First-principles data

- Ti at the Σ3(111)[1-10] coherent twin boundary in fcc Ir, 1.3 solute atoms/nm²: DFT (r2SCAN) (remark: this method missed its lab check) min. E_seg, E(most stable segregation site) − E(most stable site in bulk Ir) -0.14 eV